Computed values

SrCuTiH6 in F-43m, neutral Cu vacancy, 36-atom cell
functional: DFT (PBEsol)
average outward displacement of the defect's nearest neighbors: 0.087 Å
greatest distance moved by any host atom: 0.150 Å

In2GaN3 in R3, neutral vacant In site (VIn) (site 1 of 2), 24-atom cell
functional: DFT (r2SCAN)
average outward displacement of the defect's nearest neighbors: 0.307 Å
greatest distance moved by any host atom: 0.378 Å

FeBiO4 in Cmmm, neutral antisite Bi on the Fe sublattice (BiFe), 24-atom cell
functional: DFT (r2SCAN)
average outward displacement of the defect's nearest neighbors: 0.128 Å
greatest distance moved by any host atom: 0.163 Å

Ba2AgIn7 in P-4m2, neutral In vacancy (site 4 of 5), 30-atom cell
functional: DFT (r2SCAN)
remark: doubtful: a label or description may not fit the structure that was computed
average outward displacement of the defect's nearest neighbors: -0.598 Å

Sr4SnO6 in R-3c, neutral vacant Sr site (VSr) (6-fold site), 44-atom cell
functional: DFT (r2SCAN)
average outward displacement of the defect's nearest neighbors: 0.093 Å
greatest distance moved by any host atom: 0.177 Å

In2Ga2SeTe3 in P3m1, neutral antisite In on the Ga sublattice (InGa) (next to 1 In and 3 Se), 32-atom cell
functional: rVV10
average outward displacement of the defect's nearest neighbors: 0.134 Å
greatest distance moved by any host atom: 0.136 Å

KSO4 in P-1, neutral vacant K site (VK), 24-atom cell
functional: DFT (r2SCAN)
average outward displacement of the defect's nearest neighbors: 0.063 Å
greatest distance moved by any host atom: 0.545 Å

Sn2GeSi in Pm, neutral antisite Ge on the Si sublattice (GeSi) (next to 1 Ge and 3 Sn), 24-atom cell
functional: DFT (r2SCAN)
average outward displacement of the defect's nearest neighbors: 0.032 Å
greatest distance moved by any host atom: 0.034 Å

RuCu3Zn4 in P4/mmm, neutral vacant Zn site (VZn), 32-atom cell
functional: DFT (r2SCAN)
average outward displacement of the defect's nearest neighbors: -0.048 Å
greatest distance moved by any host atom: 0.153 Å

ScIn5N6 in P3m1, neutral In vacancy (site 5 of 5), 36-atom cell
functional: DFT (r2SCAN)
average outward displacement of the defect's nearest neighbors: 0.271 Å
greatest distance moved by any host atom: 0.289 Å

BiSb2GaTe6 in Cm, neutral Te vacancy (site 5 of 6), 30-atom cell
functional: rVV10
average outward displacement of the defect's nearest neighbors: -0.264 Å
greatest distance moved by any host atom: 0.599 Å

In2AsSb in P1, neutral vacant Sb site (VSb) (site 2 of 2), 32-atom cell
functional: DFT (r2SCAN)
average outward displacement of the defect's nearest neighbors: -0.182 Å
greatest distance moved by any host atom: 0.721 Å

HgCdSTe in R3m, neutral antisite Cd on the Hg sublattice (CdHg), 28-atom cell
functional: DFT (r2SCAN)
average outward displacement of the defect's nearest neighbors: -0.024 Å
greatest distance moved by any host atom: 0.042 Å

GaAl7P8 in P-42m, neutral Al vacancy (site 2 of 4), 64-atom cell
functional: hybrid DFT (HSE06)
average outward displacement of the defect's nearest neighbors: 0.001 Å
greatest distance moved by any host atom: 0.029 Å

NbPd14Al in P4/mmm, neutral Nb-on-Pd antisite (site 1 of 5), 32-atom cell
functional: DFT (r2SCAN)
average outward displacement of the defect's nearest neighbors: -0.036 Å
greatest distance moved by any host atom: 0.047 Å

CrAu3 in I4/mmm, neutral antisite Cr on the Au sublattice (CrAu) (site 2 of 3), 32-atom cell
functional: DFT (r2SCAN)
average outward displacement of the defect's nearest neighbors: -0.009 Å
greatest distance moved by any host atom: 0.102 Å

Ag2SbBS4 in Pmn2_1, neutral vacant S site (VS) (site 1 of 3), 32-atom cell
functional: DFT (r2SCAN)
remark: doubtful: a label or description may not fit the structure that was computed
average outward displacement of the defect's nearest neighbors: 0.587 Å

Fr2KYBr6 in Fm-3m, neutral antisite Y on the K sublattice (YK), 40-atom cell
functional: DFT (r2SCAN)
average outward displacement of the defect's nearest neighbors: -0.152 Å
greatest distance moved by any host atom: 0.152 Å

SrAg3Ga2 in P6/mmm, neutral vacant Sr site (VSr), 36-atom cell
functional: DFT (r2SCAN)
average outward displacement of the defect's nearest neighbors: -0.073 Å
greatest distance moved by any host atom: 0.394 Å

Hf2Co12P7 in P-6, neutral vacant Co site (VCo) (site 1 of 4), 42-atom cell
functional: DFT (r2SCAN)
average outward displacement of the defect's nearest neighbors: -0.057 Å
greatest distance moved by any host atom: 0.138 Å

Ca2Pt4Al3Si in P-4m2, neutral vacant Ca site (VCa), 30-atom cell
functional: DFT (r2SCAN)
average outward displacement of the defect's nearest neighbors: -0.017 Å
greatest distance moved by any host atom: 0.093 Å

Fe3GeTe2 in P6_3/mmc, neutral vacant Te site (VTe), 36-atom cell
functional: r2SCAN+D3(BJ)
average outward displacement of the defect's nearest neighbors: 0.081 Å
greatest distance moved by any host atom: 0.181 Å

NbRuRhPt in Pmmm, neutral vacant Rh site (VRh), 32-atom cell
functional: DFT (r2SCAN)
average outward displacement of the defect's nearest neighbors: -0.033 Å
greatest distance moved by any host atom: 0.069 Å

SrMg2Zn2 in I4/mmm, neutral vacant Zn site (VZn), 25-atom cell
functional: DFT (r2SCAN)
average outward displacement of the defect's nearest neighbors: 0.058 Å
greatest distance moved by any host atom: 0.148 Å

Sc3Ni4Ge4 in Immm, neutral antisite Ni on the Ge sublattice (NiGe) (9-fold site), 33-atom cell
functional: DFT (r2SCAN)
average outward displacement of the defect's nearest neighbors: -0.060 Å
greatest distance moved by any host atom: 0.188 Å

Ga8As5Sb3 in P-4, neutral antisite Ga on the Sb sublattice (GaSb) (site 1 of 2), 32-atom cell
functional: DFT (r2SCAN)
average outward displacement of the defect's nearest neighbors: -0.119 Å
greatest distance moved by any host atom: 0.128 Å

TaW6Mo in Cmmm, neutral vacant Mo site (VMo), 32-atom cell
functional: DFT (r2SCAN)
average outward displacement of the defect's nearest neighbors: -0.025 Å
greatest distance moved by any host atom: 0.027 Å

YInAl2N4 in I-4, neutral vacant In site (VIn), 40-atom cell
functional: DFT (r2SCAN)
average outward displacement of the defect's nearest neighbors: 0.241 Å
greatest distance moved by any host atom: 0.291 Å

Ca2VO3 in Immm, neutral vacant O site (Va_O) (site 1 of 2), 36-atom cell
functional: DFT (r2SCAN)
average outward displacement of the defect's nearest neighbors: 0.018 Å
greatest distance moved by any host atom: 0.021 Å

HfZrPd2Cu2Al2 in P-4m2, neutral vacant Hf site (VHf), 32-atom cell
functional: DFT (r2SCAN)
average outward displacement of the defect's nearest neighbors: -0.472 Å
greatest distance moved by any host atom: 1.029 Å

HfZr3N2 in Cmmm, neutral N vacancy (site 3 of 3), 24-atom cell
functional: DFT (r2SCAN)
average outward displacement of the defect's nearest neighbors: 0.045 Å
greatest distance moved by any host atom: 0.074 Å

Pt5AuZn2 in Pbam, neutral vacant Au site (VAu), 32-atom cell
functional: DFT (r2SCAN)
average outward displacement of the defect's nearest neighbors: -0.085 Å
greatest distance moved by any host atom: 0.126 Å